First-principles data

Compound, Symmetry, Case, Method, Remark, Result
Cd₃Se₃TeZn, "P3m1, No. 156", -, PBEsol, -, volume per atom 28 Å³/atom
Al₃Ru, "C2/c, No. 15", -, HSE06, -, calculated energy gap 0.0 eV
AlB₃P₃Sb, "Cm, No. 8", -, PBEsol, -, polycrystalline transverse sound velocity 4.882 km/s; Debye characteristic temperature from elastic data 649.6 K
Au₃CaSi₆Sr₂, "C2/m, No. 12", at the lattice parameters of Sr₂CaPd₃Si₆, r2SCAN, doubtful: it relaxed to a cell whose proportions differ from the given one's by over 8%; without LO-TO splitting, top zone-centre optical mode 323 cm^-1
ordered AlAs₀.₇₅Sb₀.₂₅, "Pmm2, No. 25", -, PBEsol, -, CBM effective mass 0.20 m_e
CdMgO₄Zn₂, "Cmmm, No. 65", -, HSE06, doubtful, hole effective mass (harmonic mean over directions) 0.805 m_e
Sc4Se3SCl4, Fmm2, -, LDA, -, volume per atom 23 Å³/atom
BaHfNa₂SSe₃, "Cm, No. 8", -, r2SCAN, -, bulk modulus B 24 GPa
MgHg2ZnTe4, P-4m2, -, HISS+SOC, -, calculated direct band gap 1.208 eV; hole effective mass (harmonic mean over directions) 0.176 m_e
MgYAl4, Immm, -, SG4, -, D(E) averaged from about 0.2 eV below to about 0.2 eV above E_F 0.366 states/eV per atom
Na2ThP2, P-3m1, +4.5% uniaxial strain along [0001], LDA+SOC, -, calculated direct band gap 1.415 eV
Ca₂GaNiPt, "Imm2, No. 44", -, MS-PBEl, -, volume per atom 21 Å³/atom
TaMnIrRh, Pmmm, -, r2SCAN, doubtful: it relaxed to a cell whose proportions differ from the given one's by over 8%, D(E) averaged from about 0.4 eV below to about 0.4 eV above E_F 0.508 states/eV per atom; spin polarization near E_F -44.17 %; highest zone-center phonon frequency of the computed cell 249.5 cm^-1; maximum local spin moment 3.786 μB; TaMnIr₂–TaMnRh₂ mixing energy (P4/mmm endmembers as reference) -6.606 meV atom⁻¹
Ge3Bi2Se2Te4, R3m, -, r2SCAN+rVV10, -, mass per unit volume 6.868 g/cc; mean NN distance 2.870 angstrom; cell parameter a 4.152 angstrom; lattice parameter c 63.35 angstrom; mean bond length between the Bi site and its 6 nearest neighbours 3.131 angstrom
FNPbSnSr₆, "F4̄3m, No. 216", -, PBEsol+D3(BJ), -, heat of formation -1.5 eV per atom
Pb2ZnI6, P-31m, -, rVV10, -, hole effective mass (harmonic mean over directions) 0.575 m_e; shear modulus (VRH average) 6.74 GPa; E_VRH 17.88 GPa; C11 33.60 GPa; C12 12.92 GPa
MgZnO2, P4/mmm, -, PET-OMat-S (machine-learned potential), -, "orientation-averaged phonon thermal conductivity at 300 K 11.64 W/(m K); phonon thermal conductivity perpendicular to the c-axis at 300 K 12.29 W/(m K); c-axis κ_lat at 300 K 10.33 W/(m K); isotopically pure lattice thermal conductivity κ_pure at 300 K, averaged over x, y and z 11.88 W/(m K)"
Rb2InBiI6, R-3, -3.6% biaxial strain in the (11-20) plane, HSE06, -, calculated energy gap 1.0 eV
γ-TiCu, P4/nmm, +4.5% shear strain between [100] and [001], HSE06, -, lowest q = 0 optical phonon frequency ν_opt (minus sign if imaginary) 170.6 cm^-1
Sr2Rh3Al, R-3m, -, optB88-vdW, -, calculated energy gap 0.0 eV
Au₂CuNb₃Zn₆, "Cmmm, No. 65", -, LDA, -, calculated energy gap 0.0 eV
Al₃CuIr₂Y₃, "P6̄2m, No. 189", -, MACE-MPA-0 (machine-learned potential), -, shear modulus (VRH average) 41.72 GPa; E_VRH 109.5 GPa; C11 137.9 GPa; C12 64.73 GPa; C13 83.49 GPa; C33 139.8 GPa
Ag₂Bi₃In₄Ni₂Sb, "C2, No. 5", -, MACE-MPA-0 (machine-learned potential), -, volume per atom 23 Å³/atom
Al₂GaN₂P, "P3m1, No. 156", -, LDA, -, volume per atom 13 Å³/atom